DFT-LDA predicts that TaMoNiAl [F-43m] (uniaxial [001] strain of +1.5%) has a density of states within about 0.2 eV of the Fermi level of 0.528 states/eV per atom and a mean Fermi velocity of 2.316 10⁵ m/s.

DFT-LDA gives BaSrCu2S2F2 [P4mm] a lowest optical phonon at the zone centre (negative if imaginary) of 80.57 cm⁻¹.

r²SCAN predicts that pyrochlore calcium pyrotantalate (uniaxial [110] strain of +0.5%) has a hole mass (harmonic mean over directions) of 1.704 m_e, an energy relative to the unstrained cell of 0.219 meV/atom and a uniaxial stress, positive in tension of 1.346 GPa.

HSE predicts that Ca2RuAgO6 [R3] has a largest spin moment on one atom of 1.314 μB.

r²SCAN gives Nb5W4Ta [P4/mmm] a density of 13.44 g/cm³, a mean distance to the nearest neighbour of 2.795 Å, a lattice constant a of 3.239 Å, a lattice constant c of 16.26 Å and a mean distance from the Ta site to its 8 nearest neighbours of 2.857 Å.

MS0 predicts that YAu2Sn2 [P4/nmm] has a density of states within about 0.2 eV of the Fermi level of 0.287 states/eV per atom.

PET-OMat-S (machine-learned potential) predicts that PdPtSi2 [P4mm] (uniaxial [100] strain of -1%) has a volume of 15 Å³ per atom.

r²SCAN+SOC predicts that PbGa2 [I4/mmm] (remark: doubtful: it relaxed to a cell whose proportions differ from the given one's by over 8%) has an energy of formation of 0.2 eV per atom.

r²SCAN predicts that Zn2ScPd3 [P4/mmm] has a volume of 15 Å³ per atom.

r²SCAN gives Co2SiGe [Cm] (uniaxial [001] strain of -0.8%) a density of states within about 0.2 eV of the Fermi level of 0.522 states/eV per atom, an energy relative to the unstrained cell of 0.787 meV/atom and a uniaxial stress, positive in tension of -2.508 GPa.

r²SCAN+rVV10 gives CO2-III [Cmce] (at 4 GPa) a hole mass (harmonic mean over directions) of 2.069 m_e.

CHGNet 0.3.0 (machine-learned potential) predicts that BaFeIrO6 [P312] (at 1.5 GPa) has a bulk modulus of 67 GPa.

DFT-LDA predicts that YAg2In2 [I4/mmm] has a density of states within about 0.2 eV of the Fermi level of 0.464 states/eV per atom.

PET-OMat-S (machine-learned potential) gives RhNiSi3Ge [P21/m] a transverse speed of sound in a polycrystal of 1.967 km/s and an elastic Debye temperature of 270.1 K.

r²SCAN predicts that Ti3Si5Ge [C2] (uniaxial [100] strain of -0.75%) has a volume of 14 Å³ per atom.

GGA-PBEsol predicts that LaMnIn5 [P4/mmm] (ε_biax = +0.5% in the (100) plane) has a net moment of 0.4 μB per atom.